First-principles data

Compound  Space group  Case  Theory  Remark  Result
Fe-Pt-Pd compound Fe4PtPd3  Pmma, orthorhombic  neutral Pd vacancy (V_Pd) (site 3 of 3), 32-atom host supercell  r²SCAN  -  density of states N(E) averaged over approximately EF ± 0.4 eV 0.670 states/eV per atom; spin polarization near EF -62.23 %; net spin magnetisation per cell 54.8 Bohr magnetons; highest spin moment of any atom 3.208 Bohr magnetons
A15 Cr3Rh  Pm-3n  -  MS-PBEl  -  density of states N(E) averaged over approximately EF ± 0.4 eV 1.390 states/eV per atom
ordered Ta0.75Nb0.25P  Pmm2, orthorhombic  neutral P vacancy (V_P) (site 1 of 4), 32-atom host supercell  GGA-PBEsol  -  density of states N(E) averaged over approximately EF ± 0.4 eV 0.301 states/eV per atom
neptunium trihydride  P-3m1, trigonal  neutral Np vacancy (V_Np), 48-atom host supercell  HSE  -  density of states N(E) averaged over approximately EF ± 0.4 eV 0.146 states/eV per atom; spin polarization near EF -19.86 %; net spin magnetisation per cell 2.703 Bohr magnetons; highest spin moment of any atom 2.952 Bohr magnetons
Sn7Ge2Si5  Imm2  Al substituting for Sn (site 6 of 7), 1 in 14  GGA-PBEsol  doubtful: it relaxed to a cell whose proportions differ from the given one's by over 8%  density of states N(E) averaged over approximately EF ± 0.4 eV 0.154 states/eV per atom
Co-Pt-Ni compound Co2PtNi  P4/mmm, tetragonal  neutral C interstitial (C_i), 32-atom host supercell  MVS  -  density of states N(E) averaged over approximately EF ± 0.4 eV 0.916 states/eV per atom; spin polarization near EF -74.58 %; net spin magnetisation per cell 40.01 Bohr magnetons; highest spin moment of any atom 2.049 Bohr magnetons
Nb-W-Mo compound Nb3WMo4  P4/mmm, tetragonal  neutral Mo vacancy (V_Mo) (14-fold site), 32-atom host supercell  GGA-PBEsol  -  density of states N(E) averaged over approximately EF ± 0.4 eV 0.697 states/eV per atom
Al4YLaCa2Si4  C2/m, monoclinic  -  HSE  -  density of states N(E) averaged over approximately EF ± 0.4 eV 0.329 states/eV per atom; Voigt–Reuss–Hill shear modulus 51.28 GPa; E_VRH 123.3 GPa; Γ-point frequency of the computational cell's topmost phonon branch 467.9 cm^-1; mixing enthalpy with respect to P-3m1 CaLaAl2Si2 and P-3m1 CaYAl2Si2 4.915 meV atom⁻¹; Poisson's ratio (Voigt–Reuss–Hill average) 0.202
Ge3Si8C  Cm, monoclinic  neutral Ge vacancy (V_Ge) (next to 1 C), 36-atom host supercell  HSEsol+SOC  -  density of states N(E) averaged over approximately EF ± 0.4 eV 0.113 states/eV per atom
La-Ir-Pd-Sn compound La3IrPd2Sn3  P-62m, hexagonal  -  AM05  -  density of states N(E) averaged over approximately EF ± 0.4 eV 0.492 states/eV per atom
IrSrBN  P4/nmm, tetragonal  O dopant on a N site (O_N), substitution level 1/8  HSE  -  density of states N(E) averaged over approximately EF ± 0.4 eV 0.253 states/eV per atom
V-Fe compound V3Fe  Pm-3n, cubic  Zn dopant on a Fe site (Zn_Fe), substitution level 1/8  GGA-PBEsol  -  density of states N(E) averaged over approximately EF ± 0.4 eV 0.873 states/eV per atom